At the r²SCAN molecular dynamics level, the recoil ejection of H from the surface of initially bare Si(100), with buckled dimers (p(2×2)), then modified (added HCl: 3.4 per nm²) (kick along the outward normal to the H atom, which has 1 H-Si bond to the surface and lies 0.52 Å below the highest atom, 1.18 nm² cell at 0 K) (remark: not checked against measurements) shows an outward E_kin of H after escape (estimate for 3.722 eV recoil) of 0.09 eV and an outward E_kin of H after escape (estimate for 5.222 eV recoil) of 1.64 eV.